Calculated properties

Task: estimate the SCAN result for Co₂PdNi₃As₃ (Amm2, no. 38).
Answer: density of states N(E) averaged over approximately E_F ± 0.4 eV 0.407 states/eV per atom

Task: estimate the LDA result for Zr2CrFe3 (R-3m) (remark: not the ground state).
Answer: density of states N(E) averaged over approximately E_F ± 0.4 eV 1.398 states/eV per atom, spin polarisation near the Fermi level -5.08 % and largest local magnetic moment (spin contribution) 1.331 Bohr magnetons

Q: What does rev-vdW-DF2 give for Ti₃SiN₂ (P6₃/mmc, no. 194) (same cell size and shape as Ti₃GeN₂)?
A: The density of states N(E) averaged over approximately E_F ± 0.4 eV is 0.430 states/eV per atom.

Q: What does LDA give for Sc₆AlGaSi₄ (C2/m, no. 12) ((001) plane strained biaxially by -1.6%)?
A: The density of states N(E) averaged over approximately E_F ± 0.4 eV is 0.564 states/eV per atom.

Q: What does HSE06 give for Hf2TaV3N6 (R32) (on the lattice of Hf2TaNb3N6)?
A: The density of states N(E) averaged over approximately E_F ± 0.4 eV is 0.357 states/eV per atom.

Task: estimate the PBEsol result for Ti₃O (R-3c, no. 167).
Answer: density of states N(E) averaged over approximately E_F ± 0.4 eV 0.738 states/eV per atom and largest normal-mode wavenumber at the simulation cell's Brillouin-zone center 555.7 cm-1

Q: What does WC give for Nb₃AlCN (P-3m1, no. 164)?
A: The density of states N(E) averaged over approximately E_F ± 0.4 eV is 0.434 states/eV per atom.

Q: What does PBEsol give for Sc₃Hf₂AlRh₆ (Immm, no. 71)?
A: The density of states N(E) averaged over approximately E_F ± 0.4 eV is 0.585 states/eV per atom.

Q: What does r2SCAN give for Ti₁₀AlGa (C2/m, no. 12)?
A: The density of states N(E) averaged over approximately E_F ± 0.4 eV is 1.180 states/eV per atom, the largest normal-mode wavenumber at the simulation cell's Brillouin-zone center is 306.4 cm-1 and the alloy formation enthalpy from the Cmmm parent compounds Ti₅Al and Ti₅Ga is 0.905 meV atom⁻¹.

Q: What does TM give for FeIr3 (P4/mmm) (+1.2% biaxial strain in the (110) plane)?
A: The density of states N(E) averaged over approximately E_F ± 0.4 eV is 1.042 states/eV per atom, the largest local magnetic moment (spin contribution) is 2.734 Bohr magnetons, the strain energy E_s is 8.125 meV atom⁻¹ and the mean in-plane normal stress in the tension-positive convention is 7.822 GPa.

Q: What does LDA give for Ti₂Rh₂CoNi₃ (Fmmm, no. 69)?
A: The density of states N(E) averaged over approximately E_F ± 0.4 eV is 0.994 states/eV per atom, the spin polarisation near the Fermi level is -14.02 % and the largest local magnetic moment (spin contribution) is 0.560 Bohr magnetons.

Q: What does LDA give for Sr₄Ir₄AlGaSi₂ (I4mm, no. 107)?
A: The density of states N(E) averaged over approximately E_F ± 0.4 eV is 0.479 states/eV per atom and the alloy formation enthalpy from the P4mm parent compounds Sr₂Ir₂GaSi and Sr₂Ir₂AlSi is -0.479 meV atom⁻¹.